DFT results

Task: estimate the PBEsol result for ThIrSi<sub>3</sub> (space group I4mm, #107).
Answer: density of states N(E) averaged over approximately E<sub>F</sub> ± 0.2 eV 0.409 states/eV per atom

Task: estimate the PBEsol result for the (001) surface of Ag2PO4 (space group Fddd) (5.9 Å film).
Answer: density of states N(E) averaged over approximately E<sub>F</sub> ± 0.2 eV 0.492 states/eV per atom

Q: What does r2SCAN+D3(BJ)-ATM give for a Rb<sub>4</sub>Hg<sub>2</sub>O(010) slab (space group C2/m, #12) (film thickness 4.2 Å)?
A: The density of states N(E) averaged over approximately E<sub>F</sub> ± 0.2 eV is 0.635 states/eV per atom.

Task: estimate the HSE06 result for an IrRhCo<sub>2</sub>(100) slab (space group I-4m2, #119) (film thickness 5.4 Å).
Answer: density of states N(E) averaged over approximately E<sub>F</sub> ± 0.2 eV 0.382 states/eV per atom, electron spin polarization in an energy window around E<sub>F</sub> -0.60 % and maximum site-projected spin moment 2.275 Bohr magnetons